Computed values

| formula | case | method | remark | result |
|---|---|---|---|---|
| aqueous Ge-H bond oxidation of GeH<sub>3</sub>-H by H<sub>2</sub>O<sub>2</sub> (with NH<sub>3</sub>) | 3 extra waters included explicitly, relative to the preassociated etchant at 1 M, single-step oxidation path | ωB97M-V/SMD//B3LYP-D4 | this method missed its lab check; probably too high, as this functional overestimates saddles with a long O-O bond | Gibbs energy of the transition state relative to the separated reactants (Ge-O forms, H-O forms, Ge-H breaks, O-O breaks and H transfer, 25 °C) 164.0 kJ mol⁻¹ |
| aqueous cleavage of the Ga-O bond of Ga(OH)2(H2O)-OZn(OH)(H2O)2 (a cluster model of an oxide of In, Ga, Zn or Sn, such as IGZO or ITO) by OH⁻ | extra explicit H2O: 3, etchant: 1 mol/L, reaction type: hydrolysis | r²SCAN-D4/SMD//B3LYP-D4 | this method missed its lab check; includes the metal's uptake of water; the metal may hold too few waters; forms with a further bridge, which can be much lower, were left out | relative Gibbs free energy of the Ga–O cleavage TS at 25 °C (separated reactants = 0) -11.7 kJ mol⁻¹ |